Task: estimate the PBEsol + spin-orbit coupling result for ZrSb (space group P213).
Answer: TCR at 300 K 0.36 % per K, specific electrical resistance at 77 K 3.1 μΩ-cm, 8 nm wire resistivity at 300 K along the best of three axes 42 μΩ-cm, current-weighted average electron MFP ⟨ℓ⟩ at 300 K 9.7 nm, Drude scattering time τ at 300 K 17 fs and Wiedemann–Franz electronic thermal conductivity at 300 K 36 W/(m·K)

Q: What does r²SCAN give for hexagonal Ni4ErB (space group P6/mmm, No. 191)?
A: The TCR at 300 K is 0.38 % per K, the specific electrical resistance at 77 K is 2.8 μΩ-cm, the 8 nm wire resistivity at 300 K along the best of three axes is 16 μΩ-cm, the current-weighted average electron MFP ⟨ℓ⟩ at 300 K is 9.2 nm, the Drude scattering time τ at 300 K is 19 fs and the Wiedemann–Franz electronic thermal conductivity at 300 K is 40 W/(m·K).